Calculated properties

Formula & Space group & System & Method & Remark & Result \\
\hline
V$_{3}$GaO$_{6}$ & #146 & using the ScV$_{3}$O$_{6}$ cell parameters & DFT-HSE06 & doubtful & theoretical band gap 2.0 eV \\
YMg$_{3}$Pt$_{4}$Sb$_{4}$ & #215 & - & DFT-r2SCAN & - & theoretical band gap 0.0 eV \\
Ga$_{2}$AlB$_{2}$As$_{5}$ & #8 & - & r2SCAN+D3(BJ) & - & energy of formation -0.2 eV/atom \\
Na$_{2}$LiTaS$_{4}$ & #111 & -2% uniaxial strain parallel to [100] & DFT-HSE06 & - & lattice constant c 6.119 Å; density 2.099 g/cm³; mean distance to the nearest neighbour 2.441 Å; shortest distance from Li to its first shell of neighbours 2.500 Å; longest distance from Li to its first shell of neighbours 2.500 Å; mean transverse strain 0.149 % \\
Ti$_{5}$NbC$_{3}$ & #157 & - & DFT-PBEsol & - & volume 13 Å³/atom \\
BaCa$_{2}$SeO$_{6}$ & #148 & under biaxial strain of -1% in the (0001) plane & DFT-PBEsol & - & energy relative to the unstrained cell 2.402 meV/atom; mean in-plane stress, positive in tension -2.470 GPa \\
CdGaAsSe & R3m & - & DFT (LDA) & without LO-TO splitting & top optical phonon 260 cm-1 \\
Co$_{4}$HfTaSi$_{4}$ & #65 & - & DFT-r2SCAN & - & theoretical band gap 0.0 eV \\